diamond cubic Si (Fd-3m), Te on Si's site next to a vacancy of Si, charge 0, spin 1, about C3v symmetry, nucleus: Si with 4 Si at 2.36 to 2.37 Å, 3.97 Å from the atom with the most spin, mean of 6 alike / r²SCAN on HSE06 geometries (remark: the ground state is unsure; the isotropic part lacks core polarization) / isotropic hyperfine interaction with the ²⁹Si nucleus: -12.6 MHz / ²⁹Si dipolar hyperfine coupling T (A∥ = a_iso + 2T): -2.11 MHz
4H-CSi (P63mc), P–P defect pair (P_Si–P_C), 4H polytype, charge +1, spin 1/2, on the hexagonal site of C and the quasi-cubic site of Si, about Cs symmetry, nucleus: Si with 4 C at 1.88 to 1.89 Å, 2.77 Å from the atom with the most spin, mean of 2 alike / PBEsol on HSE06 geometries (remark: this charge is never the stable one; the isotropic part lacks core polarization) / isotropic hyperfine interaction with the ²⁹Si nucleus: -14.6 MHz / ²⁹Si dipolar hyperfine coupling T (A∥ = a_iso + 2T): -1.21 MHz